## uncovered (110) face of molybdenum, surface Mo atom (bonded to 10 Mo, and to Br and Ti of the adsorbate; 0.1 Å above the adsorbate-free surface's top heavy atom; one of 2 alike) beside intact adsorbed TiBr4, adsorbate coverage of 0.89 per nm²
RPBE ΔSCF on r2SCAN+rVV10 geometries results
remark: its lab check passed, but had no case like this; partly dissociated, with a bond stretched by over 18%; at best metastable, as a reacted form is lower
Mo 3d5/2 core-level binding energy relative to EF (calibrated against one experimental peak): 227.79 eV
Mo 3d5/2 chemical shift referenced to the substrate's own Mo 3d5/2 line: -0.11 eV